Computed values

According to DFT-PBEsol, Mn7S3Te4 (space group Imm2, No. 44) (at the lattice parameters of Zn7S3Te4) has a density of states within about 0.4 eV of the Fermi level of 0.783 states/eV per atom, a spin polarisation near the Fermi level of -29.78 % and a largest spin moment on one atom of 4.146 μB. At the DFT-r2SCAN level, Zn7Se2Te5 (space group C2/m, No. 12) shows a density of states within about 0.4 eV of the Fermi level of 0.178 states/eV per atom. At the HSE12+SOC level, Sr2Mg2Au2Si3Ge (space group C2, No. 5) shows a density of states within about 0.4 eV of the Fermi level of 0.187 states/eV per atom and an energy of mixing from SrMgAuSi2 and SrMgAuGe2 in the I-4m2 structure of -0.741 meV/atom. According to DFT-PBEsol, V4CrFe3 (space group C2, No. 5) has a density of states within about 0.4 eV of the Fermi level of 1.113 states/eV per atom, a shear modulus (Hill average) of 104.9 GPa, a Young's modulus (Hill average) of 276.0 GPa, a highest zone-centre vibration of the computed cell of 337.5 cm⁻¹, a Poisson's ratio (Hill average) of 0.316 and a longitudinal speed of sound in a polycrystal of 7.127 km/s. According to DFT-r2SCAN, Sr3TiAl2O9 (space group P-3m1, No. 164) has a density of states within about 0.4 eV of the Fermi level of 0.545 states/eV per atom. At the SOGGA level, TaVCu6Zn4 (space group I4/mmm, No. 139) (under 10 GPa pressure) shows a density of states within about 0.4 eV of the Fermi level of 0.464 states/eV per atom. According to DFT-PBEsol, Pb2CGe (space group P3m1, No. 156) has a density of states within about 0.4 eV of the Fermi level of 0.367 states/eV per atom, a shear modulus (Hill average) of 18.75 GPa, a Young's modulus (Hill average) of 50.61 GPa, an elastic constant C11 of 79.39 GPa, an elastic constant C12 of 39.43 GPa and an elastic constant C13 of 44.10 GPa. According to vdW-DF2, ZrTa2PdZn2 (space group I4mm, No. 107) has a density of states within about 0.4 eV of the Fermi level of 0.964 states/eV per atom. According to DFT-HSE06, TiIr (space group Cmmm) has a density of states within about 0.4 eV of the Fermi level of 0.367 states/eV per atom. According to DFT-PBEsol, Sc2Cu3RhSi4 (space group C222, No. 21) has a density of states within about 0.4 eV of the Fermi level of 0.437 states/eV per atom, a shear modulus (Hill average) of 60.31 GPa, a Young's modulus (Hill average) of 158.6 GPa, a highest zone-centre vibration of the computed cell of 507.0 cm⁻¹, an energy of mixing from ScRh2Si2 and ScCu2Si2 in the I4/mmm structure of 23.75 meV/atom and a Poisson's ratio (Hill average) of 0.315. According to DFT-PBEsol, Sc2TeSe3 (space group Cm, No. 8) has a density of states within about 0.4 eV of the Fermi level of 0.316 states/eV per atom, a highest zone-centre vibration of the computed cell of 263.6 cm⁻¹ and an energy of mixing from ScTe2 and ScSe2 in the Immm structure of -6.925 meV/atom. At the DFT-PBEsol level, Zr3NbV4Ge4 (space group I4mm, No. 107) shows a density of states within about 0.4 eV of the Fermi level of 0.510 states/eV per atom, a shear modulus (Hill average) of 74.98 GPa, a Young's modulus (Hill average) of 196.1 GPa, an elastic constant C11 of 365.7 GPa, an elastic constant C12 of 39.41 GPa and an elastic constant C13 of 96.31 GPa. At the SCAN+rVV10 level, Ir2RhTe3S6 (space group C2/m, No. 12) shows a density of states within about 0.4 eV of the Fermi level of 0.266 states/eV per atom. According to vdW-DF-cx, Cd3Hg3S2Se4 (space group P-3m1, No. 164) (at the lattice parameters of Cd3Sn3S2Se4) has a density of states within about 0.4 eV of the Fermi level of 0.389 states/eV per atom. At the DFT (LDA) level, Fe4RuIrAl6 (space group I4/mmm, No. 139) shows a density of states within about 0.4 eV of the Fermi level of 0.927 states/eV per atom, a spin polarisation near the Fermi level of -40.20 % and a largest spin moment on one atom of 0.712 μB. According to DFT-PBEsol, Ru4Al3Ge (space group Im-3m) has a density of states within about 0.4 eV of the Fermi level of 0.625 states/eV per atom, a shear modulus (Hill average) of 117.8 GPa, a Young's modulus (Hill average) of 302.0 GPa, a highest zone-centre vibration of the computed cell of 359.3 cm⁻¹, an energy of mixing from RuAl and RuGe in the Pm-3m structure of -38.41 meV/atom and a Poisson's ratio (Hill average) of 0.282.